First-principles data

TiIrSi (space group P31m), W substituting for Ti, 1 in 9
functional: hybrid DFT (HSE06)
electronic density of states near the Fermi level (within about 0.4 eV): 0.317 states/eV per atom

ScPS4 (space group P-1), sheet, 1 layer
functional: HSE06+D3
cleavage energy: 0.20 J m-2

vanadium boride VB3 (space group R-3m)
functional: DFT (r2SCAN)
electronic density of states near the Fermi level (within about 0.2 eV): 0.153 states/eV per atom

W2Mo3S9Se (space group Cm), sheet, 2 layers
functional: DFT (LDA)
CBM effective mass: 0.42 m_e

Ru2PtGa3 (space group P4/mmm), neutral Pt vacancy, 24-atom cell, from the pure elements
functional: hybrid DFT (HSE06)
remark: doubtful: it includes the strain energy of another functional's geometry
energy of formation: 1.55 eV

Zr-Ru-Zn compound Zr3RuZn2 (space group P-3m1), (10-10) slab, 8.0 Å film
functional: DFT-PBEsol
work function: 3.83 eV

Ir7Al (space group Fm-3m), Zn substituting for Al, 1 in 4
functional: hybrid DFT (HSE06)
substitution energy E_sub: 1.69 eV

IrB3 (space group P63/mmc), (11-20) surface, 7.3 Å film
functional: DFT (r2SCAN)
work function: 5.37 eV